Computed values

SrPt2P (space group P6222) by r2SCAN -> shear elastic modulus 30.8 GPa, Young's modulus of elasticity 85.4 GPa, ν 0.38, ρ 10.6 g/cm^3, K 123 GPa, A^U 0.02
monoclinic Cs2RbCo(CN)6 (space group P21/c, #14) by r2SCAN -> shear elastic modulus 5.1 GPa, Young's modulus of elasticity 13.8 GPa, ν 0.35, ρ 2.63 g/cm^3, K 15.2 GPa, A^U 0.98